Calculated properties

r2SCAN meta-GGA run on Zr₅Pb₃S [P6₃/mcm], (112̄2) facet, outermost layer Pb, subsurface 2 Zr finished: surface energy = 1.26 J/m²
r²SCAN with HSE06 band edges run on wurtz-stannite Li₂CdSnS₄, antisite Li on the Sn sublattice finished: FWHM at 300 K of the luminescence from electron capture by a centre of charge 0 = 0.40 eV
r²SCAN with HSE06 band edges run on La2OSeF2 [R-3m], La vacancy, site 6c at 0 0 0.13 finished: number of singly occupied orbitals in the +1 charge state = 0.00, number of singly occupied orbitals in the -2 charge state = 1, number of singly occupied orbitals in the -3 charge state = 0.00
CCSD(T) embedded in RPA+ run on tetragonal tin monoxide, Cu hopping between interstitial positions, 1+ charge state (remark: this method missed its lab check) finished: energy barrier for diffusion within the (0 0 1) plane = 0.65 eV